ordered ZnSnSb₁.₅P₀.₅ (C2), Fᵢ / r2SCAN+rVV10 / lattice volume expansion due to a single fluorine interstitial: -0.1 Å3 / difference in total cell magnetic moment (with minus without one interstitial F atom): 0.00 μ_B
ordered Mg₀.₂Hg₀.₄Cd₀.₄Te (I4̄m2), Fᵢ / r2SCAN+rVV10 / lattice volume expansion due to a single fluorine interstitial: -2.7 Å3 / difference in total cell magnetic moment (with minus without one interstitial F atom): 0.00 μ_B